DFT results

When the (211) surface plane of Al3Ti in #139 (outer planes as cut: Al/Ti/Al/Al at depths of 0.0/0.4/0.8/1.3 Å, axes: 3.8 × 3.8 × 8.6 Å) is calculated with rev-vdW-DF2 (remark: not checked against measurements), the E_vac − EF is 4.06 eV.

We ran HSE06 on r²SCAN geometries on an O atom (bonded to 3 In; 2.86 Å from the defect) at an O vacancy holding one H (charge -1; as H on metal; the missing O was bonded to 3 In; nearest metals In at 2.1 Å, In at 2.2 Å, In at 2.4 Å, Ga at 2.9 Å and In at 3.5 Å) in amorphous mixed oxide of indium, gallium and zinc in the atomic proportions 10:1:1 (remark: such values missed their lab check; a learned potential made the glass; it may ionize in a larger cell; metals trap two of the electrons, and in HSE06 such forms are almost never as stable as charge +1; includes a lasting rearrangement of the glass) and found that its ¹⁷O C_Q is 6.25 MHz.

When an ordered monolayer of the alkyne C20H38 (R-C≡CH → RCC* + ½ H2, R = octadecyl) on bare (111)-oriented gold surface (5.49 molecules per nm², 2 per cell) is calculated with BEEF-vdW on rev-vdW-DF2 geometries (remark: not checked against measurements; without the herringbone reconstruction), the per-molecule reaction energy ΔEr (from the uncoated surface and gaseous reactant, ΔEr < 0 favorable) is -0.45 eV and the work function Φ of the uncoated substrate is 5.37 eV.

When the Σ3 (441)/(225)[1-10] asymmetric tilt interface of CsCl-structured RhAl is calculated with LAK + Landauer transport (remark: the same calculation in r2SCAN missed its lab check on pure metals' clean boundaries), the area-normalized resistance is 4.31 fΩ m², the ⟨R⟩ for electrons impinging from the (441) grain is 63.3 %, the ⟨R⟩ for electrons impinging from the (225) grain is 64.5 % and the Landauer conductance per unit area is 0.1484 ×10¹⁵ S/m².

When the gas-phase fragmentation of CFClBrI⁺ to Br⁺ and neutral CFClI is calculated with ωB97M-V//ωB97X-D3(BJ) (remark: not checked against measurements), the E_diss at 0 K is 4.43 eV.

We ran RPBE on Pt migration by the vacancy mechanism in Rh in Fm-3m (path: the lowest for long-range travel, on Rh's site, paired with a vacancy of Rh) and found that its migration barrier is 1.75 eV.

When a C atom (bonded to 3 H and C) of intact adsorbed BuNH2 on Ru(0001), with a quarter layer of O in hcp hollows (2×2) (coverage 0.99 per nm²) is calculated with r²SCAN ΔSCF on r²SCAN+rVV10 geometries (remark: not checked against measurements; the hole is probably overscreened in this small cell), the core-level C 1s binding-energy shift (relative to C bonded to 3 H and C in gaseous BuNH2, after adding the adsorbate-free surface's work function) is -0.70 eV and the final-state (screening) part of the C 1s shift (relative to C bonded to 3 H and C in gaseous BuNH2, after adding the adsorbate-free surface's work function) is -1.55 eV.

When an added hydrogen atom in amorphous Cu50Zr50 (mean over cells, at the most stable site) is calculated with r²SCAN (remark: a learned potential made the glass), the distance from H to the nearest host atom is 2.03 Å and the coordination number of H is 4.

We ran collision theory for hard spheres 5 Å across on the gas-phase insertion reaction of SiCl2 with Al(CH3)3 giving Al(SiCl2CH3)(CH3)2 (remark: not checked against measurements; no saddle was found, and the real rate may be far lower; may be far slower at low pressure) and found that its log10 of an upper limit on the rate constant (cm³ molecule⁻¹ s⁻¹) at 100 °C in the high-pressure limit is -9.5, its log10 of an upper limit on the rate constant (cm³ molecule⁻¹ s⁻¹) at 200 °C in the high-pressure limit is -9.4, its log10 of an upper limit on the rate constant (cm³ molecule⁻¹ s⁻¹) at 300 °C in the high-pressure limit is -9.4 and its log10 of an upper limit on the rate constant (cm³ molecule⁻¹ s⁻¹) at 400 °C in the high-pressure limit is -9.3.

We ran r²SCAN+rVV10 on wurtzite AlN with 8.33% Mg and 8.33% Ti on the cation sublattice ((0001) film at -1% biaxial strain, one quasi-random Al40Mg4Ti4N48 cell) (remark: this method missed its lab check) and found that its ordinary component of the high-frequency dielectric tensor, E ⊥ c is 4.56 and its ε∞,∥ is 4.89.

When the gas-phase reaction TaCl4(NHiPr) → TaCl4 + NHiPr is calculated with PBE0-D3(BJ), the Ta-N bond length to the leaving ligand in the reactant is 1.926 Å, the overall Wiberg-Mayer bond order between the leaving ligand and the rest of the complex is 1.20, the relaxed force constant of the breaking bond is 390 N/m, the Bader charge of the leaving ligand in the reactant is -0.36 e and the vertical electronic dissociation energy (unrelaxed fragments) is 426 kJ mol⁻¹.

We ran r²SCAN+rVV10 on the band of the rock of SH2 bonded to Zn (mixed with the wag of SH2 bonded to Zn; the higher in wavenumber of 2 such; one mode per cell) on mixed adlayer of H2S, SH and H on sphalerite-structure ZnS(110), formed by adsorbing one molecule per top-layer Zn and dissociating a third of the molecules (1.2 nm² cell) and found that its weight of the assigned motion in the band is 61 %.

We ran HSE06 on r²SCAN geometries on an O atom (bonded to 3 Ga; 3.35 Å from the defect) at an O vacancy (charge 0; the missing O was bonded to 2 In, 1 Ga and 1 Zn; nearest metals Ga at 1.7 Å, In at 2.0 Å, In at 2.2 Å, Zn at 2.2 Å and Zn at 3.1 Å) in amorphous mixed oxide of indium, gallium and zinc in the atomic proportions 2:1:1 (remark: such values missed their lab check; a learned potential made the glass; it may ionize in a larger cell) and found that its ¹⁷O C_Q is 4.58 MHz.

We ran r²SCAN-D4//ωB97X-D3(BJ) on the gas-phase dissociative electron attachment e⁻ + SiH(NSi2H6) → SiH⁻ + NSi2H6 (remark: not checked against measurements) and found that its thermodynamic energy threshold E_thr at 0 K is 2.92 eV.

When dicarbonyl(cyclopentadienyl)(ethyl)ruthenium adsorbed on methyl-terminated amorphous SiO2 with residual OH (2.8 Si-CH3 and 1.4 OH per nm²), a model of SiOCH (1.45 nm² cell, gas at 10 Pa) is calculated with transition-state theory on ωB97M-V//r²SCAN+rVV10 (remark: not checked against measurements; one patch of a glass that a learned potential made; the slab may have a lower form), the log10 of the equilibrium fractional coverage by the intact molecule at 250 °C, ignoring reactions is -7.8.

When the abstraction RhCl3(g) + SiCl3(g) → RhCl2(g) + SiCl4(g) is calculated with PBE0-D3(BJ)//ωB97X-D3(BJ) (remark: the same calculation in ωB97M-V missed its lab check on transition metals' reaction enthalpies; a ground state's spin is unsure), the heat of reaction ΔH at 298 K is -252.8 kJ mol⁻¹.

We ran r²SCAN-D4//ωB97X-D3(BJ) on the gas-phase dissociative electron attachment e⁻ + MoMeF5 → MoF5 + CH3⁻ (remark: not checked against measurements) and found that its thermodynamic energy threshold E_thr at 0 K is 1.35 eV.

When the reaction F* + H* → HF(g) (recombinative desorption) at the two atoms of one dimer (Ge-F and Ge-H) on otherwise H-covered Si(001)-2×1 (2.36 nm² cell) is calculated with ωB97M-V//r²SCAN+rVV10 (remark: not checked against measurements), the reaction energy ΔEr to the isolated products is 1.93 eV, the energy change of reaction up to the adsorbed products is 1.59 eV and the desorption energy E_des (gaseous product) is 0.34 eV.

When an O atom (bonded to 2 Ga and 1 Zn; 3.11 Å from the defect) at an O vacancy holding one H (charge -1; as H on metal; the missing O was bonded to 1 Ga and 3 Zn; nearest metals Ga at 1.6 Å, Zn at 1.6 Å, Ga at 2.0 Å, Ga at 3.2 Å and Ga at 3.3 Å) in amorphous mixed oxide of indium, gallium and zinc in the atomic proportions 1:3:2 is calculated with LAK on r²SCAN geometries (remark: such values missed their lab check; a learned potential made the glass; it may ionize in a larger cell; metals trap two of the electrons, and in HSE06 such forms are almost never as stable as charge +1), the ¹⁷O C_Q is -3.39 MHz.

When Ti-site Fe (FeTi) in rutile TiO2 (charge 0, spin 2, about D2h symmetry, nucleus: O with 1 Fe at 1.87 Å and 2 Ti at 1.94 to 2.07 Å, 1.87 Å from the atom with the most spin, mean of 4 alike) is calculated with HSE06, the ¹⁷O Fermi contact term is -4.99 MHz, the ¹⁷O dipolar hyperfine coupling T (A∥ = a_iso + 2T) is 3.35 MHz, the e²qQ/h for ¹⁷O is -4.92 MHz, the ηQ is 0.51, the atomic spin population (Voronoi partitioning) is 0.034 electrons and the s-projected spin magnetization within the atom's PAW sphere is 0.002 electrons.

When a Ga atom (neighbours O at 1.86, 1.86, 1.87 and 1.90 Å; nearest metal Ga at 2.85 Å) in amorphous Ga2O3 (defect-free, quenched sample 3) is calculated with r²SCAN (remark: not checked against measurements; a learned potential made the glass), the initial-state gallium 1s core-electron binding energy minus its mean value in the film without defects is 0.21 eV.

When a Zn atom (bonded to 4 O; to 5 O without the defect; 2.49 Å from the defect) at an O vacancy holding one H (charge +1; as H on metal; the missing O was bonded to 1 Ga and 3 Zn; nearest metals Ga at 1.7 Å, Zn at 1.9 Å, Zn at 2.5 Å, Zn at 2.6 Å and Zn at 3.2 Å) in amorphous mixed oxide of indium, gallium and zinc in the atomic proportions 1:1:4 is calculated with HSE06 on r²SCAN geometries (remark: such values missed their lab check; a learned potential made the glass; includes a lasting rearrangement of the glass), the ⁶⁷Zn C_Q is 24.4 MHz.

We ran a collision-limit estimate on ωB97M(2)//PBE0-D3(BJ) on the gas-phase reaction TaBr4 → TaBr3 + Br (remark: not checked against measurements; a ground state's spin is unsure) and found that its log10(k∞,max/s⁻¹) at 200 °C is -23.6, its log10(k∞,max/s⁻¹) at 300 °C is -16.4 and its log10(k∞,max/s⁻¹) at 400 °C is -11.4.

When the reaction N-SiH3* + N → N-SiH2* + NH (hydrogen abstraction by a radical; following N-H* + SiH3(NiPr2) → N-SiH3* + HNiPr2; the grafted Si is bonded to one NH of the surface) on β-Si3N4(0001) with 6.0 NH2 and 6.0 NH per nm² (1.50 nm² cell) is calculated with r²SCAN+rVV10, the TS bond length of the new N-H bond is 1.32 Å, the saddle-point distance R(Si···H) of the bond broken in the reaction is 1.75 Å and the lower bound on the magnitude of the unstable-mode frequency at the transition state is 1278 cm^-1.

We ran rev-vdW-DF2 on Si-terminated HfSi(210) (lattice parameters b < c < a) covered with atomic chlorine (1.07 nm² cell) (remark: the surface itself rearranges) and found that its work function Φ at 9.4 nm⁻² is 5.62 eV and its mean Bader charge per adsorbate at 9.4 per nm² is -0.61 e.

We ran r²SCAN on an O atom (neighbours Zn at 1.96 Å (which has 3 O), Zn at 1.97 Å (4 O), In at 2.11 Å (5 O), In at 2.16 Å (5 O); 2.71 Å from the defect) at an O vacancy (charge 0; the missing O was bonded to 2 In and 2 Zn; nearest metals Zn at 1.7 Å, In at 1.8 Å, In at 2.0 Å, Zn at 2.4 Å and Zn at 3.1 Å) in amorphous mixed oxide of indium, gallium and zinc in the atomic proportions 5:1:6 (remark: not checked against measurements; a learned potential made the glass; with the core hole its sign may differ) and found that its initial-state oxygen 1s core-electron binding energy minus its mean value in the film without defects is 0.89 eV and its initial-state oxygen 1s core-electron binding energy minus that of the same atom without the defect is 0.20 eV.

When reacted trifluoroacetylacetone (enol) (turned into C5H6F3O2 (with H from the slab, on Si)) on Si(100)-(2×1), with one H on each dimer atom (coverage 0.85 per nm²) is calculated with r²SCAN on r²SCAN+rVV10 geometries (remark: other products may be lower), the adsorbate-induced VL shift vs. the surface before adsorption is 0.07 eV.

We ran r²SCAN on r²SCAN+rVV10 geometries on a slab model of the monoclinic HfO2 (011) surface (P21/c, free-standing, 8 cation layers) (with 3 NH3 taken up on each face per 37 Å² cell) (remark: not checked against measurements) and found that its surface energy σ (mean of both faces, relative to the crystal and free NH3 at 0 K) is 0.34 J/m^2, its relative energy (references: bulk monoclinic P21/c and free NH3, 0 K) is 97.8 meV per cation and its total-energy change on adsorption per NH3 added to the pristine slab (negative if stabilizing) is -1.098 eV.

We ran r²SCAN on an In atom (bonded to 6 O; 3.92 Å from the defect) (the lower in shift of 2 such) at an O vacancy holding one H (charge +1; as H on metal; the missing O was bonded to 2 In and 1 Ga; nearest metals Ga at 1.8 Å, In at 2.0 Å, In at 2.4 Å, Zn at 3.2 Å and Zn at 3.3 Å) in melt-quenched amorphous InGaZnO4 (quench rate 3 K/ps) (remark: not checked against measurements; a learned potential made the glass; without the cell's charged background, about 0.2 eV higher per unit of positive charge; with the core hole its sign may differ) and found that its initial-state indium 1s core-electron binding energy minus its mean value in the film without defects is -0.10 eV and its initial-state indium 1s core-electron binding energy minus that of the same atom without the defect is -0.01 eV.

We ran r²SCAN on the S_Al substitution at the CSL Σ7 (321)[-111] symmetric tilt boundary in NiAl (CsCl structure) (substituting on the most open Al site, one solute atom per 0.92 nm²) (remark: not checked against measurements) and found that its solute binding energy relative to a substitutional site in bulk NiAl, negative if bound is -0.93 eV.

We ran ωB97M-V//ωB97X-D3(BJ) on gaseous NbH2 (name: niobium dihydride) and found that its multiplicity of the most stable spin state is 4.

We ran transition-state theory on rev-vdW-DF2//r²SCAN+rVV10 on the reaction F* + BF2* → BF3 (ligand's removal by a reducing agent's fragment; following BF3 → BF2* + F*; the grafted B is bonded to two Mo of the surface) on bare Mo(110) (1.12 nm² cell) (remark: not checked against measurements; the products lie above the transition state) and found that its log10(k/s⁻¹) at 100 °C is 7.8, its log10(k/s⁻¹) at 200 °C is 8.7, its log10(k/s⁻¹) at 300 °C is 9.3 and its log10(k/s⁻¹) at 400 °C is 9.7.